Computed values

formula, symmetry, method, result, measured
ZnTe, P42/mnm, r2SCAN+rVV10, hole mass (in the ab plane) 0.72 m_e; hole mass (along c) 0.99 m_e, "ZnTe (phase not stated): hole mass = 0.6 m_e (weighted average); ZnTe (zincblende, F-43m): hole mass = 0.6 m_e"
CaBi2S2F4, "I4/mmm, No. 139", DFT (r2SCAN), hole mass (in the ab plane) 0.30 m_e; hole mass (along c) 36 m_e, -
TlPb2LaBr8, "P2/m, No. 10", r2SCAN+rVV10, hole mass (along b) 0.59 m_e; hole mass (at 16° from [101]) 1.2 m_e; hole mass (at 18° from [10−1]) 3.2 m_e, -
Cu6ZnFe2Sn3S12, I-4, DFT (r2SCAN), hole mass (in the ab plane) 3.8 m_e; hole mass (along c) 20 m_e, -
Li4Y3PuSe8, R-3m, DFT (r2SCAN), hole mass (in the ab plane) 5.1 m_e, -
AgMg2AlSe4, I-42m, r2SCAN+rVV10, hole mass (in the ab plane) 2.0 m_e; hole mass (along c) 5.6 m_e, -
Pu2P3N7, "P21212, No. 18", DFT (r2SCAN), hole mass (along a) 13 m_e; hole mass (along c) 16 m_e; hole mass (along b) 23 m_e, -
Tl5YF8, "I-4, No. 82", DFT (r2SCAN), hole mass (in the ab plane) 1.5 m_e; hole mass (along c) 1.2 m_e, -
Ac2NiO4, I4/mmm, r2SCAN+U, hole mass (in the ab plane) 0.68 m_e, -
SrInAlF6, "P312, No. 149", DFT (r2SCAN), hole mass (in the ab plane) 2.5 m_e; hole mass (along c) 2.3 m_e, -
Li6Fe2O7, "P-1, No. 2", r2SCAN+U, hole mass (at 14° from the normal to the ac plane) 1.1 m_e; hole mass (at 16° from a) 5.7 m_e; hole mass (at 8° from the normal to the ab plane) 13 m_e, -
SrSc2O4, "Cmcm, No. 63", DFT (r2SCAN), hole mass (along c) 1.8 m_e; hole mass (along a) 5.0 m_e; hole mass (along b) 10 m_e, -
Lu2PoS2, "Immm, No. 71", r2SCAN+rVV10, hole mass (along a) 0.13 m_e; hole mass (along c) 0.76 m_e; hole mass (along b) 1.5 m_e, -
RaTlBi, "P3m1, No. 156", r2SCAN+rVV10, hole mass (in the ab plane) 0.43 m_e; hole mass (along c) 0.40 m_e, -
LiCoPtS4, "Imma, No. 74", DFT (r2SCAN), hole mass (along a) 2.6 m_e; hole mass (along b) 2.8 m_e; hole mass (along c) 3.9 m_e, -
TlCu2ICl2, "P21/m, No. 11", r2SCAN+rVV10, hole mass (at 17° from a) 3.0 m_e; hole mass (along b) 3.2 m_e; hole mass (at 17° from the normal to the ab plane) 6.6 m_e, -
Tl2HfBr6, "R-3, No. 148", r2SCAN+rVV10, hole mass (in the ab plane) 1.6 m_e; hole mass (along c) 4.3 m_e, -
KI2, "I4/mmm, No. 139", r2SCAN+rVV10, hole mass (in the ab plane) 3.8 m_e; hole mass (along c) 0.28 m_e, -
Rb3Ag2HP4O14, P-1, DFT (r2SCAN), hole mass (along a) 1.1 m_e, -
Na3Th2PuN6, C2/m, DFT (r2SCAN), hole mass (along b) 0.77 m_e; hole mass (along a) 0.89 m_e, -
Y2GeTe4, "C2/m, No. 12", r2SCAN+rVV10, hole mass (at 10° from c) 0.40 m_e; hole mass (along b) 0.49 m_e; hole mass (at 10° from the normal to the bc plane) 1.6 m_e, -
Zr2Br3Cl3, "P-62m, No. 189", r2SCAN+rVV10, hole mass (along c) 0.088 m_e, -
Fr2RbZrOF5, "I4mm, No. 107", DFT (r2SCAN), hole mass (in the ab plane) 6.1 m_e; hole mass (along c) 4.3 m_e, -
Al2S3, "Cc, No. 9", DFT (r2SCAN), hole mass (at 5° from the normal to the ab plane) 1.3 m_e; hole mass (at 5° from a) 6.0 m_e; hole mass (along b) 13 m_e, -
Li4Dy3TmS8, "R-3m, No. 166", DFT (r2SCAN), hole mass (in the ab plane) 2.2 m_e; hole mass (along c) 0.45 m_e, -
C10H20CaN2O8S2, "P-1, No. 2", r2SCAN+rVV10, hole mass (at 17° from c) 14 m_e, -
AgCuF5, "P-1, No. 2", DFT (r2SCAN), hole mass (at 4° from [01−1]) 0.32 m_e; hole mass (at 8° from [011]) 2.5 m_e; hole mass (at 8° from the normal to the bc plane) 14 m_e, -
RbNaCeF6, P-31c, DFT (r2SCAN), hole mass (in the ab plane) 20 m_e; hole mass (along c) 42 m_e, -
Mg9V10O24, "P-1, No. 2", r2SCAN+U, hole mass (along [1−10]) 4.0 m_e, -
K5SnSb3, "P21/c, No. 14", r2SCAN+rVV10, hole mass (along b) 0.40 m_e; hole mass (at 9° from the normal to the bc plane) 2.4 m_e; hole mass (at 9° from c) 3.5 m_e, -
Zr2NiPdSn2, "Pm, No. 6", DFT (r2SCAN), hole mass (along b) 0.71 m_e; hole mass (at 2° from a) 0.93 m_e; hole mass (at 2° from the normal to the ab plane) 4.0 m_e, -
delafossite YCuO2, "R-3m, No. 166", DFT (r2SCAN), hole mass (in the ab plane) 2.3 m_e; hole mass (along c) 11 m_e, -